Simulation summary

cleavage of CHCCHCCH* into CHCCH* and CHC* on PtSi(011) terminated by Si (axis convention b < a < c) by harmonic transition-state theory on rev-vdW-DF2 (remark: this method missed its lab check on barriers; a much lower path may exist) => log10 of the forward rate constant in s⁻¹ at 200 °C -9.3, log10 of the forward rate constant in s⁻¹ at 300 °C -5.3, log10 of the forward rate constant in s⁻¹ at 400 °C -2.4, log10(k$_{rev}$/s⁻¹) at 300 °C, per site at unit coverages -2.6
bare ruthenium(0001), reaction [C6H15O3Si]* + Ru(tmm)(CO)3 → [C6H15O3Si]Ru(tmm)(CO)2* + CO (Ru(tmm)(CO)3 = tricarbonyl(trimethylenemethane)ruthenium) at a full inhibitor layer of trimethoxy(propyl)silane (bound by Si(nPr)(OMe)3 → SiC6H15O3* + ½ H2; 1.9 per nm²), 1.57 nm² cell, gas at 10 Pa by transition-state theory on r2SCAN+rVV10 (remark: not checked against measurements; an unconfirmed saddle; with estimated vibrations) => log10 of the attempt frequency for reaction from the adsorbed state in s⁻¹ at 250 °C 12.5, log k (base 10, k in s⁻¹) for the surface reaction from the adsorbed state at 250 °C -5.6
non-crystalline In–Ga–Zn oxide with [In]:[Ga]:[Zn] = 1:3:6, Zn atom (bonded to 4 O at 1.85 to 2.25 Å), defect-free, quenched sample 3 by r2SCAN with semicore states (remark: such values missed their lab check; a learned potential made the glass; the sign means little, as η is near 1) => ⁶⁷Zn quadrupolar coupling constant C_Q -37.7 MHz
low-density non-crystalline InGaZnO$_4$ (mass density 5.24 g/cm³), O atom (neighbours Zn at 1.86 Å (which has 3 O), Zn at 1.92 Å (4 O), In at 2.11 Å (5 O); 3.58 Å from the defect) at an O vacancy (charge +1; the missing O was bonded to 2 Ga and 1 Zn; nearest metals Ga at 1.8 Å, Ga at 1.8 Å, Zn at 2.1 Å, Zn at 2.9 Å and Zn at 3.6 Å) by LAK on r2SCAN geometries (remark: not checked against measurements; a learned potential made the glass; the structure isn't a minimum in HSE06; this form is never the stable one in HSE06) => isotropic component of the ¹⁷O hyperfine tensor -36.7 MHz, principal ¹⁷O HFCC (smallest in magnitude) -25.3 MHz, ¹⁷O hyperfine principal value (intermediate in magnitude) -25.5 MHz, ¹⁷O hyperfine tensor eigenvalue of greatest magnitude -59.2 MHz